DFT results

Si–O scission in SiO2 by F⁻(aq) with NH4⁺(aq) (cluster model: SiF3-OSiH3), associative route in 1 M pre-associated etchant with 3 extra explicit solvent waters by ωB97M-V/SMD//B3LYP-D4 (remark: this method missed its lab check; no saddle was found, so a constrained structure stands in for it) → electronic energy of the first transition state relative to the separated reactants (Si-F forms) -33.7 kJ/mol
Si–H bond cleavage in SiF3-H by OH⁻ in aqueous solution, associative pathway, 3 additional explicit waters, etchant concentration 1 mol/L by ωB97M-V/SMD//B3LYP-D4 (remark: this method missed its lab check; no saddle was found, so a constrained structure stands in for it) → electronic energy of the first transition state relative to the separated reactants (Si-O forms and H transfer) -16.2 kJ/mol
attack of NH3(aq) that breaks the Si–N bond of SiF3-NHSiH3 (a cluster representing silicon nitride), associative pathway, 3 additional explicit waters, etchant concentration 1 mol/L by ωB97M-V/SMD//B3LYP-D4 (remark: this method missed its lab check; no saddle was found, so a constrained structure stands in for it) → electronic energy of the first transition state relative to the separated reactants (Si-O forms and H transfer) -24.1 kJ/mol
aqueous oxidation of the Si-H bond of Si(SiH3)(CH3)(OH)-H (a cluster model of silicon with carbon) by HO2⁻, multistep oxidation in 1 M etchant with 3 extra explicit solvent waters by ωB97M-V/SMD//B3LYP-D4 (remark: this method missed its lab check; no saddle was found, so a constrained structure stands in for it) → electronic energy of the first transition state relative to the separated reactants (Si-O forms) -20.6 kJ/mol
Ge-O bond breaking by F⁻(aq) in GeO2 modeled as a GeF3-OGe(OH)3 cluster, associative pathway, 3 additional explicit waters, etchant concentration 1 mol/L by ωB97M-V/SMD//B3LYP-D4 (remark: this method missed its lab check; no saddle was found, so a constrained structure stands in for it) → electronic energy of the first transition state relative to the separated reactants (Ge-F forms) -61.2 kJ/mol